We ran G₀W₀@r²SCAN, with the vacuum from r²SCAN on the (011) face of LaGaTe2 (P21/m, monoclinic) (remark: about 1.2 eV more on a face of like energy) and found that its G₀W₀ ionisation potential (IP) is 5.00 eV and its EA (G0W0) is 3.28 eV.

We ran G₀W₀@r²SCAN, with the vacuum from r²SCAN on the (131) face of Sr5CaO6 (C2/m, monoclinic) and found that its G₀W₀ ionisation potential (IP) is 5.34 eV and its EA (G0W0) is -0.36 eV.